We ran r2SCAN+rVV10 on initially bare rutile TiO2(110), after adsorbing 0.9 HBr per nm² (1.15 nm² cell) (remark: from a provisional projection; sensitive to the slab's thickness) and found that its mean ICOHP of the intact back bonds to O before the modification (surface Ti bonded to 1 Br of the added atoms) is -4.71 eV and its mean ICOHP of the intact back bonds to O after the modification (surface Ti bonded to 1 Br of the added atoms) is -3.87 eV.

We ran r2SCAN+rVV10 on the initially bare amorphous HfO2 surface after substitution of 2 Cl for each of 2.5 O atoms per nm² (1.20 nm² slab cell) (remark: a rebuilt layer, which a real surface needn't reach; from a provisional projection; one patch of a glass that a learned potential made) and found that its mean ICOHP of the intact back bonds to O before the modification (surface Hf bonded to 1 Cl of the added atoms) is -4.60 eV and its mean ICOHP of the intact back bonds to O after the modification (surface Hf bonded to 1 Cl of the added atoms) is -4.60 eV.

When initially bare MgO(100), after adsorbing 5.7 HCl per nm² (1.41 nm² cell) is calculated with r2SCAN+rVV10 (remark: a rebuilt layer, which a real surface needn't reach; from a provisional projection), the mean ICOHP of the intact back bonds to O before the modification (surface Mg bonded to 1 Cl of the added atoms) is -1.37 eV and the mean ICOHP of the intact back bonds to O after the modification (surface Mg bonded to 1 Cl of the added atoms) is -1.27 eV.

We ran r2SCAN+rVV10 on initially bare α-quartz SiO2(0001), closed by siloxane bridges, after replacing 0.7 O per nm² by 2 F each (1.44 nm² cell) (remark: from a provisional projection) and found that its mean ICOHP of the intact back bonds to O before the modification (surface Si bonded to 1 F of the added atoms) is -9.12 eV and its mean ICOHP of the intact back bonds to O after the modification (surface Si bonded to 1 F of the added atoms) is -9.18 eV.

When a restructured, hydroxylated h-La2O3(0001) surface bearing OH, after uptake of 6.7 HF molecules per nm² (1.20 nm² slab cell) is calculated with r2SCAN+rVV10 (remark: a rebuilt layer, which a real surface needn't reach; from a provisional projection), the mean ICOHP of the intact back bonds to O before the modification (lifted surface La bonded to 3 F of the added atoms) is -3.50 eV and the mean ICOHP of the intact back bonds to O after the modification (lifted surface La bonded to 3 F of the added atoms) is -3.05 eV.

When initially bare wurtzite ZnO(10-10), after adsorbing 0.7 HBr per nm² (1.34 nm² cell) is calculated with r2SCAN+rVV10 (remark: from a provisional projection), the mean ICOHP of the intact back bonds to O before the modification (surface Zn bonded to 1 Br of the added atoms) is -2.41 eV and the mean ICOHP of the intact back bonds to O after the modification (surface Zn bonded to 1 Br of the added atoms) is -1.94 eV.

We ran r2SCAN+rVV10 on a rearranged OH-bearing amorphous InGaZnO4 slab with 6.9 F atoms per nm² in place of OH (1.16 nm² slab cell) (remark: from a provisional projection; one patch of a glass that a learned potential made) and found that its mean ICOHP of the intact back bonds to O before the modification (surface Zn bonded to 1 F of the added atoms) is -1.66 eV and its mean ICOHP of the intact back bonds to O after the modification (surface Zn bonded to 1 F of the added atoms) is -1.65 eV.

When a reconstructed, initially bare β-Ga2O3(010) surface with 0.7 HF/nm² adsorbed (1.37 nm² slab cell) is calculated with r2SCAN+rVV10 (remark: a rebuilt layer, which a real surface needn't reach; from a provisional projection), the mean ICOHP of the intact back bonds to O before the modification (surface Ga bonded to 1 F of the added atoms) is -5.03 eV and the mean ICOHP of the intact back bonds to O after the modification (surface Ga bonded to 1 F of the added atoms) is -5.08 eV.